Simulation summary

We ran r²SCAN shifted to the HSE06 gap on monoclinic BaIr4S8 in C2/m, #12 and found that its calculated offset of the absorption onset above the band gap is 0.13 eV, its direct absorption onset at α = 10 μm⁻¹ is 2.54 eV, its linear absorption coefficient (direct transitions, 589 nm) is 4.5 per μm and its η_max of an ideal 0.5 μm thick solar cell (direct transitions only) is 24.1 %.
We ran r²SCAN+rVV10 shifted to the HSE06 gap on Tl2NbCl6 in I4/mmm and found that its calculated offset of the absorption onset above the band gap is 1.55 eV, its direct absorption onset at α = 10 μm⁻¹ is 4.31 eV, its linear absorption coefficient (direct transitions, 589 nm) is 0.00 per μm and its η_max of an ideal 0.5 μm thick solar cell (direct transitions only) is 1.5 %.